Crystal	Space group	Functional	Remark	Formation enthalpy [eV atom⁻¹]
ordered Ge1.5Si0.5C	Cm	HSE06	doubtful: it includes the strain energy of another functional's geometry	0.5
BaBiTe2F	C2/m	PET-MAD-S 1.6+D3(BJ) (machine-learned potential)	-	-1.8
Si7C5Ge2	R3m	rVV10	-	0.1
Zr3Se5Te	R3	rev-vdW-DF2	-	-1.3
Y4HfRh5	P4/mmm	HSE06	doubtful: it includes the strain energy of another functional's geometry	-1.1
W2GePt3	Cm	TPSS	doubtful: it includes the strain energy of another functional's geometry	-0.1
FeNi6	R-3m	MACE-MPA-0 (machine-learned potential)	-	0.0
C6H5ClN2	P-1	r2SCAN+D3(BJ)	-	-0.1
Cd3GeS3Te	Amm2	r2SCAN	-	-0.5
BaCa3S4	Cmmm	LDA	doubtful: it includes the strain energy of another functional's geometry	-2.2
PdPt6Ni5	Immm	PET-OMat-S (machine-learned potential)	-	-0.1
Ti4C2PSe	P-6m2	MACE-MPA-0 (machine-learned potential)	-	-1.0
CoRuHf3Si4	Cm	r2SCAN	-	-0.8
Co3Zn2Ga	P-3m1	r2SCAN	-	0.0
MgSc3N	Cmmm	r2SCAN	-	-0.9
InZr4SnN4	Cm	r2SCAN	-	-1.1
stillwellite-type calcium borophosphate	-	MACE-MPA-0 (machine-learned potential)	-	-2.8
Ru3Ag2Co7	P3m1	PBEsol	-	0.2
Ge2SnO4	C2/m	SCAN	doubtful: it includes the strain energy of another functional's geometry	-1.5
TiIrRhGa	I-4m2	r2SCAN+SOC	doubtful: it includes the strain energy of another functional's geometry	-0.9
SnSi6CGe6	R3m	r2SCAN	-	0.3
MgCd2Te3	Imm2	PET-MAD-S 1.6 (machine-learned potential)	-	-0.8
V6NiSi	Pm-3	LDA	doubtful: it includes the strain energy of another functional's geometry	-0.3
ordered ZrS0.5Se0.5Te	Pmm2	r2SCAN	doubtful: it includes the strain energy of another functional's geometry	-1.2
Co4Ni5Pt	Amm2	PET-OMat-S (machine-learned potential)	-	0.0
La2Rh	R-3m	HSE06	doubtful: it includes the strain energy of another functional's geometry	-0.7
MoIrCu2Al2	Fmm2	PET-OMat-S (machine-learned potential)	-	-0.1
Mn7In2O6	C2/m	r2SCAN	-	-1.4
NbV3	P4/nmm	SevenNet-l3i5 (machine-learned potential)	-	0.0
Ti3TaC3	Cmcm	LDA	doubtful: it includes the strain energy of another functional's geometry	-0.8
ordered Mg0.25Cd0.75Se0.25Te0.75	R3m	PBEsol	-	-0.6
PbHg3SSe3	P3m1	vdW-DF3-opt2	-	-0.2